Crystal, Space group, System, Functional, Remark, Result
CdHg2ZnTe4, I-4, -0.8% biaxial strain in the (001) plane, DFT-PBEsol, -, energy relative to the unstrained structure 0.652 meV/atom; mean biaxial stress (tension positive) -0.366 GPa
Sr3SiO, Imma, +0.5% biaxial strain in the (100) plane, DFT (r2SCAN), -, energy relative to the unstrained structure 0.414 meV/atom; mean biaxial stress (tension positive) 0.581 GPa
eta-AuSn4, Ccce, +4.5% shear strain between [100] and [010], DFT (r2SCAN), doubtful, energy relative to the unstrained structure 1.587 meV/atom
SnSeTe, -, "nanosheet, +2% biaxial strain in its plane", DFT (LDA), -, "energy relative to the unstrained structure 3.790 meV/atom; average in-plane stress σ2D (+ tensile, − compressive) 1.827 N/m"
PuTl3, Pm-3m, +4.5% biaxial strain in the (111) plane, DFT-PBEsol, doubtful, energy relative to the unstrained structure 31.65 meV/atom
Fe13Ge3, Pm-3m, -3% uniaxial strain along [111], DFT-PBEsol, doubtful, energy relative to the unstrained structure 12.10 meV/atom
MgMnSe2, P-4m2, +2% biaxial strain in the (001) plane, PET-OMat-S (machine-learned potential), -, energy relative to the unstrained structure 2.122 meV/atom; mean biaxial stress (tension positive) 0.633 GPa
CdZnGe2As4, I-4, +0.8% uniaxial strain along [001], DFT-PBEsol, -, energy relative to the unstrained structure 0.265 meV/atom; uniaxial stress (tension positive) 0.449 GPa
Nb15V, Cmmm, +2.25% shear strain between [001] and [100], GFN1-xTB (tight binding), -, energy relative to the unstrained structure 1.321 meV/atom; shearing stress 1.112 GPa
Sc4PSeS2, P2/m, "+2% biaxial strain in the (100) plane, other dimensions held", PET-OMat-S (machine-learned potential), -, energy relative to the unstrained structure 9.029 meV/atom; mean biaxial stress (tension positive) 3.657 GPa
Fe7Ni2, P-3m1, +2.4% biaxial strain in the (0001) plane, rVV10, -, energy relative to the unstrained structure 15.67 meV/atom; mean biaxial stress (tension positive) 8.613 GPa
D022 NbPd3, I4/mmm, +2.4% biaxial strain in the (001) plane, PET-MAD-S 1.6 (machine-learned potential), -, energy relative to the unstrained structure 13.73 meV/atom; mean biaxial stress (tension positive) 5.730 GPa
VGe2, P6222, +2% biaxial strain in the (0001) plane, MACE-MPA-0 (machine-learned potential), -, energy relative to the unstrained structure 9.743 meV/atom; mean biaxial stress (tension positive) 5.098 GPa
SbGaO2Se, P4mm, -1.5% biaxial strain in the (001) plane, MACE-MPA-0 (machine-learned potential), -, energy relative to the unstrained structure 4.543 meV/atom; mean biaxial stress (tension positive) -2.872 GPa
γ-Ge3N4, -, -2.4% biaxial strain in the (110) plane, hybrid DFT (HSE06), doubtful: two programs disagree under PBEsol, energy relative to the unstrained structure 23.06 meV/atom
rock-salt ZrN, Fm-3m, +2.25% shear strain between [001] and [110], PET-OMat-S (machine-learned potential), -, energy relative to the unstrained structure 1.907 meV/atom; shearing stress 2.247 GPa
RhPd4Zn5, P4/mmm, +1% uniaxial strain along [001], MACE-MPA-0 (machine-learned potential), -, energy relative to the unstrained structure 0.133 meV/atom; uniaxial stress (tension positive) 0.280 GPa
Cu3Mo13, Amm2, +0.75% shear strain between [100] and [001], PET-OMAD-S (machine-learned potential), -, energy relative to the unstrained structure 0.227 meV/atom; shearing stress 0.648 GPa
Cs2U2O7, C2/m, +0.75% biaxial strain in the (001) plane, r2SCAN+D3(BJ), -, energy relative to the unstrained structure 1.371 meV/atom; mean biaxial stress (tension positive) 1.456 GPa
cubic CsPbCl3, Pm-3m, -1% biaxial strain in the (001) plane, DFT-PBEsol, -, energy relative to the unstrained structure 1.928 meV/atom; mean biaxial stress (tension positive) -0.700 GPa
HfTiCSi, Pm, "+3% biaxial strain in the (100) plane, other dimensions held", PET-OMAD-S (machine-learned potential), -, energy relative to the unstrained structure 27.45 meV/atom; mean biaxial stress (tension positive) 9.762 GPa
Zr2TiCN2, P3m1, +3.6% shear strain between [0001] and [1-100], PET-OMAD-S (machine-learned potential), -, energy relative to the unstrained structure 8.233 meV/atom; shearing stress 6.394 GPa
InGaPAs, Cm, +2% uniaxial strain along [001], MACE-MPA-0 (machine-learned potential), -, energy relative to the unstrained structure 2.414 meV/atom; uniaxial stress (tension positive) 1.534 GPa
α-B2O3, P3121, -3% uniaxial strain along [0001], DFT (r2SCAN), -, energy relative to the unstrained structure 2.298 meV/atom; uniaxial stress (tension positive) -2.156 GPa